Simulation summary

formula, system, method, remark, "log10 of the uptake rate ratio, surface-oxidized Cu versus SiO2, 150 °C", "log10 of the uptake rate ratio, surface-oxidized Cu versus SiO2, 250 °C", "log10 of the uptake rate ratio, surface-oxidized Cu versus SiO2, 350 °C"
Cu2O(100) with 5.6 bridging OH per nm² (a model of copper's native oxide) versus amorphous SiO2 with 4.1 OH per nm², "initial uptake of Mo(CO)6 with no inhibitor, precursor at 10 Pa", transition-state theory on optB88-vdW//r²SCAN+rVV10 (no better than guessing on published processes), "r2SCAN+rVV10 missed its lab check on sticking probabilities; first steps on ideal surfaces, not a film's selectivity; one patch of a glass that a learned potential made; the slab has a lower form; this approach missed its lab check on selectivity", -4.1, -3.4, -2.9